{"compound": "AsGaSc2N4", "space_group": "Pm, #6", "method": "DFT (LDA)", "electron effective mass [m0]": 0.47}
{"compound": "MgZn3O4", "space_group": "P3m1, #156", "system": "biaxial ε_∥ = +1.6%, (0001) plane", "method": "DFT-r2SCAN", "electron effective mass [m0]": 0.24}
{"compound": "CdZnSi2O6", "space_group": "R3, #146", "method": "DFT-PBEsol", "electron effective mass [m0]": 0.32}
{"compound": "Li2CoCl4", "space_group": "Cmmm", "system": "-3% biaxial strain in the (001) plane", "method": "DFT-PBE", "remark": "doubtful", "electron effective mass [m0]": 7.46}
{"compound": "BiSbSe3", "system": "isolated sheet, +2.4% in-plane biaxial strain", "method": "DFT (LDA)", "electron effective mass [m0]": 0.10}
{"compound": "SrYGaO4", "space_group": "I4mm, #107", "system": "P = 4 GPa", "method": "DFT-PBE", "electron effective mass [m0]": 0.58}
{"compound": "YScBN3", "space_group": "Imm2, #44", "method": "DFT-r2SCAN", "electron effective mass [m0]": 0.44}
{"compound": "otavite (CdCO3)", "space_group": "R-3c", "system": "+0.75% biaxial strain in the (10-10) plane", "method": "DFT-PBEsol", "electron effective mass [m0]": 0.58}
{"compound": "CaAl2ZrO6", "space_group": "P4/mmm, #123", "method": "DFT-PBE", "electron effective mass [m0]": 0.61}
{"compound": "Sr2HfZrO6", "space_group": "I4/m, #87", "method": "DFT (LDA)", "electron effective mass [m0]": 0.64}
{"compound": "W2Se3Te", "system": "isolated sheet, +1.6% in-plane biaxial strain", "method": "RPBE", "electron effective mass [m0]": 0.33}
{"compound": "rutile GeO2", "space_group": "P42/mnm", "system": "+0.8% uniaxial strain along [100]", "method": "WC", "electron effective mass [m0]": 0.19}
{"compound": "GeSi5N8", "space_group": "Pm, #6", "system": "shear strain of +4.5% between the [010] and [001] directions", "method": "DFT (LDA)", "electron effective mass [m0]": 0.51}
{"compound": "Li2TaNbO6", "space_group": "R-3, #148", "system": "P = 7.5 GPa", "method": "DFT-PBE", "electron effective mass [m0]": 0.65}
{"compound": "AgH2AlCO5", "space_group": "Imma, #74", "method": "DFT (LDA)", "electron effective mass [m0]": 0.56}
{"compound": "Y2Bi2Se3Te3", "space_group": "Cm", "system": "-4.5% biaxial strain in the (100) plane", "method": "PBE+D3(BJ)", "electron effective mass [m0]": 0.58}